{"compound": "BaMgO₂", "space_group": "#129", "system": "small hole polaron", "method": "r2SCAN meta-GGA", "trapping energy [eV]": 0.67, "hopping barrier [eV]": 0.03}
{"compound": "Ba₂GaGeN", "space_group": "#11", "system": "small hole polaron", "method": "r2SCAN+rVV10", "remark": "no self-trapped carrier was found", "trapping energy [eV]": 0.00}
{"compound": "K₂CdO₂", "space_group": "#60", "system": "small hole polaron", "method": "r2SCAN meta-GGA", "trapping energy [eV]": 0.46, "level above valence band [eV]": 1.09, "distortion energy [eV]": 0.63}
{"compound": "InF₃", "space_group": "#167", "system": "small hole polaron", "method": "r2SCAN meta-GGA", "trapping energy [eV]": 1.75, "level above valence band [eV]": 4.02, "distortion energy [eV]": 2.27, "hopping barrier [eV]": 0.14}
{"compound": "Ba₂LaTaO₆", "space_group": "#14", "system": "electron self-trapping", "method": "r2SCAN meta-GGA", "trapping energy [eV]": 0.15, "level below conduction band [eV]": 0.80, "distortion energy [eV]": 0.65}
{"compound": "AgGaTe₂", "space_group": "#122", "system": "small hole polaron", "method": "r2SCAN+rVV10", "remark": "no self-trapped carrier was found", "trapping energy [eV]": 0.00}
{"compound": "Hf2Pd2AlSb", "space_group": "I-42d", "system": "self-trapped electron", "method": "r2SCAN meta-GGA", "remark": "no self-trapped carrier was found", "trapping energy [eV]": 0.00}
{"compound": "Cs₃Y(PO₄)₂", "space_group": "#4", "system": "electron self-trapping", "method": "r2SCAN meta-GGA", "trapping energy [eV]": 0.27, "level below conduction band [eV]": 1.50, "distortion energy [eV]": 1.23}
{"compound": "LiTaF₆", "space_group": "#148", "system": "small hole polaron", "method": "r2SCAN meta-GGA", "trapping energy [eV]": 2.19, "level above valence band [eV]": 5.08, "distortion energy [eV]": 2.89, "hopping barrier [eV]": 0.39}
{"compound": "YAg2GaS4", "space_group": "P1", "system": "self-trapped electron", "method": "r2SCAN meta-GGA", "remark": "no self-trapped carrier was found", "trapping energy [eV]": 0.00}
{"compound": "K-phase YSiO2N", "space_group": "C2/c", "system": "self-trapped hole", "method": "r2SCAN meta-GGA", "remark": "By its imaginary polar vibration the perfect crystal would distort at 0 K, and these numbers are for the undistorted form", "trapping energy [eV]": 0.83, "level above valence band [eV]": 2.19, "distortion energy [eV]": 1.36, "hopping barrier [eV]": 0.47}
{"compound": "LaAlO₃", "space_group": "#63", "system": "small hole polaron", "method": "r2SCAN meta-GGA", "trapping energy [eV]": 0.72, "level above valence band [eV]": 1.95, "distortion energy [eV]": 1.23, "hopping barrier [eV]": 0.30}
{"compound": "half-Heusler LaPdBi", "system": "electron self-trapping", "method": "r2SCAN+rVV10", "remark": "no self-trapped carrier was found", "trapping energy [eV]": 0.00}
{"compound": "Cs₃B₆H₁₂Se₄Br", "space_group": "#186", "system": "electron self-trapping", "method": "r2SCAN meta-GGA", "trapping energy [eV]": 0.77, "level below conduction band [eV]": 3.02, "distortion energy [eV]": 2.25}
{"compound": "beta-V₂O₅", "system": "electron self-trapping", "method": "r2SCAN+rVV10", "remark": "no self-trapped carrier was found", "trapping energy [eV]": 0.00}
{"compound": "BaSb₂F₁₂", "space_group": "#2", "system": "electron self-trapping", "method": "r2SCAN+rVV10", "trapping energy [eV]": 1.30, "level below conduction band [eV]": 3.39, "distortion energy [eV]": 2.09, "hopping barrier [eV]": 0.72}
{"compound": "AcScF₆", "space_group": "#148", "system": "small hole polaron", "method": "r2SCAN meta-GGA", "trapping energy [eV]": 2.25, "level above valence band [eV]": 5.03, "distortion energy [eV]": 2.78, "hopping barrier [eV]": 0.49}
{"compound": "ZnS", "space_group": "#156", "system": "electron self-trapping", "method": "r2SCAN meta-GGA", "remark": "no self-trapped carrier was found", "trapping energy [eV]": 0.00}
{"compound": "CaSi(BO₃)₂", "space_group": "#148", "system": "electron self-trapping", "method": "r2SCAN meta-GGA", "trapping energy [eV]": 1.11, "level below conduction band [eV]": 3.56, "distortion energy [eV]": 2.45, "hopping barrier [eV]": 0.71}
{"compound": "NdPS", "space_group": "Pnma", "system": "self-trapped hole", "method": "r2SCAN meta-GGA", "remark": "no self-trapped carrier was found", "trapping energy [eV]": 0.00}
{"compound": "Bi2Al4O9", "space_group": "Pbam", "system": "self-trapped hole", "method": "r2SCAN meta-GGA", "trapping energy [eV]": 0.55, "level above valence band [eV]": 1.73, "distortion energy [eV]": 1.18, "hopping barrier [eV]": 0.36}
{"compound": "BaCa₂Si₃O₉", "space_group": "#2", "system": "small hole polaron", "method": "r2SCAN meta-GGA", "trapping energy [eV]": 1.13, "level above valence band [eV]": 2.59, "distortion energy [eV]": 1.46}
{"compound": "KAuS5", "space_group": "Ibam", "system": "self-trapped hole", "method": "r2SCAN meta-GGA", "remark": "no self-trapped carrier was found", "trapping energy [eV]": 0.00}
{"compound": "Sb₂S₃", "space_group": "#2", "system": "electron self-trapping", "method": "r2SCAN+rVV10", "remark": "no self-trapped carrier was found", "trapping energy [eV]": 0.00}
{"compound": "Mg₃Si₆P₈", "space_group": "#212", "system": "small hole polaron", "method": "r2SCAN meta-GGA", "trapping energy [eV]": 0.08}
{"compound": "2H-CuInO₂", "system": "small hole polaron", "method": "r2SCAN meta-GGA", "remark": "no self-trapped carrier was found", "trapping energy [eV]": 0.00}
{"compound": "chalcopyrite ZnSiAs₂", "space_group": "#122", "system": "small hole polaron", "method": "r2SCAN meta-GGA", "remark": "no self-trapped carrier was found", "trapping energy [eV]": 0.00}
{"compound": "ordered Cd₀.₂Zn₀.₈Se", "space_group": "#119", "system": "electron self-trapping", "method": "r2SCAN meta-GGA", "remark": "no self-trapped carrier was found", "trapping energy [eV]": 0.00}
{"compound": "Ag₂HgI₄", "space_group": "#111", "system": "small hole polaron", "method": "r2SCAN+rVV10", "remark": "no self-trapped carrier was found", "trapping energy [eV]": 0.00}
{"compound": "LiN₃", "space_group": "#12", "system": "electron self-trapping", "method": "r2SCAN meta-GGA", "trapping energy [eV]": 1.41, "level below conduction band [eV]": 3.86, "distortion energy [eV]": 2.45, "hopping barrier [eV]": 0.69}
{"compound": "δ-GeS2", "space_group": "I41/acd", "system": "self-trapped electron", "method": "r2SCAN+rVV10", "trapping energy [eV]": 0.08, "level below conduction band [eV]": 1.00, "distortion energy [eV]": 0.92}
{"compound": "CuAu-ordered GaAs₀.₅P₀.₅", "system": "small hole polaron", "method": "r2SCAN meta-GGA", "remark": "no self-trapped carrier was found", "trapping energy [eV]": 0.00}